DFT results

## bare W(110) as against amorphous SiO₂ with 4.1 × 10¹⁴ OH/cm², initial uptake of (cyclopentadienyl)tris(dimethylamido)hafnium after the inhibitor 1,3-dimethylimidazol-2-ylidene (100 Pa; a full layer wherever it stays), under 10 Pa of precursor
transition-state theory on rev-vdW-DF2//r²SCAN+rVV10 (no better than guessing on published processes) results
remark: this method missed its lab check on sticking probabilities; first steps on ideal surfaces, not a film's selectivity; one patch of a glass that a learned potential made; the slab has a lower form; this approach missed its lab check on selectivity; uptake on SiO2 may be too high; uptake on W(110) is rough
log10 of the uptake rate on W(110) over that on SiO2 (150 °C): -25.2
log10 of the uptake rate on W(110) over that on SiO2 (250 °C): -22.4
log10 of the uptake rate on W(110) over that on SiO2 (350 °C): -20.6